First-principles data

O vacancy near the interface of a SiO2 layer on the polar faces of GaN, 4.1 Å deep in a-SiO2 on N-face GaN (000-1), interface 2, 2 Si neighbours | DFT-HSE06 (remark: one site in one model; a metastable level; this method missed its lab check) | transition level above valence band of GaN (+2/+1): 1.10 eV | transition level below conduction band of GaN (+2/+1): 2.11 eV | transition level above valence band of amorphous SiO2 (+2/+1): 2.13 eV | transition level below conduction band of amorphous SiO2 (+2/+1): 5.34 eV | transition level above valence band of GaN (+1/0): 0.81 eV | transition level below conduction band of GaN (+1/0): 2.41 eV
oxygen vacancy (V_O) in the vicinity of the Al2O3/GaN(0001) interface, 4.7 Å deep in a-Al2O3 on N-face GaN (000-1), interface 2, 3 Al neighbours | DFT-HSE06 (remark: one site in one model; includes a wider rearrangement of the stack; a lower structure may be missing; this method missed its lab check) | transition level above valence band of GaN (+2/+1): 2.67 eV | transition level below conduction band of GaN (+2/+1): 0.55 eV | transition level above valence band of amorphous Al2O3 (+2/+1): 3.61 eV | transition level below conduction band of amorphous Al2O3 (+2/+1): 1.83 eV